CsAuSe3(001) [C2/c, monoclinic] (slab thickness = 10.6 Å) was studied in BLYP (remark: doubtful: it includes the strain energy of another functional's geometry), where its surface energy γ equals 0.06 J/m². Ag5Cu4(10-11) [P-3m1, trigonal] (slab thickness = 9.5 Å) was studied in EAM (force field), where its surface energy γ equals 0.97 J/m². Within PBEsol, LiVTiSe4(010) [Cm, monoclinic] (slab thickness = 3.5 Å) is found to have a surface energy γ of 0.41 J/m². Within PBEsol, SrCu(11-20) [R-3m, rhombohedral] (slab thickness = 4.3 Å) is found to have a surface energy γ of 0.69 J/m². CaYPt2(110) [P4/mmm, tetragonal] (slab thickness = 4.9 Å) was studied in vdW-DF-C09 (remark: doubtful: it includes the strain energy of another functional's geometry), where its surface energy γ equals 1.29 J/m². Sr3Bi2(10-11) [R-3c, rhombohedral] (slab thickness = 10.4 Å) was studied in SCAN+rVV10 (remark: doubtful: it includes the strain energy of another functional's geometry), where its surface energy γ equals 0.56 J/m². The (110) surface of Pt2ZnSi2 [C2/m] (8.2 Å film) was studied in PBEsol, where its surface energy γ equals 1.49 J/m². Within PBEsol, the (110) surface of MgZn2Te3 [C2221] (5.9 Å film) is found to have a surface energy γ of 0.33 J/m². Sc5PdNi4(110) [P4/mmm, tetragonal] (slab thickness = 4.5 Å) was studied in AM05 (remark: doubtful: it includes the strain energy of another functional's geometry), where its surface energy γ equals 1.48 J/m². Within r2SCAN+SOC, TaMoSi(010) [Ima2, orthorhombic] (slab thickness = 9.0 Å) (remark: doubtful: it includes the strain energy of another functional's geometry) is found to have a surface energy γ of 3.14 J/m². Nb4NiInC2(11-20) [P-6m2, hexagonal] (slab thickness = 4.7 Å) was studied in PBEsol, where its surface energy γ equals 2.58 J/m². V2CuGa(010) [P2_1/m, monoclinic] (slab thickness = 7.8 Å) was studied in r²SCAN, where its surface energy γ equals 2.10 J/m². The (11-20) surface of La6Ag2Zn [P-3m1] (10.9 Å film) was studied in PBEsol, where its surface energy γ equals 0.77 J/m². Within r²SCAN, CaCuBi(010) [Pnma, orthorhombic] (slab thickness = 9.2 Å) (remark: doubtful) is found to have a surface energy γ of 0.75 J/m². YRh2GaSi(100) [P4/nmm, tetragonal] (slab thickness = 6.1 Å) was studied in BEEF-vdW (remark: doubtful: it includes the strain energy of another functional's geometry), where its surface energy γ equals 1.47 J/m². In4AlP4Sb(100) [I-4m2, tetragonal] (slab thickness = 6.3 Å) was studied in MS0 (remark: doubtful: it includes the strain energy of another functional's geometry), where its surface energy γ equals 0.70 J/m².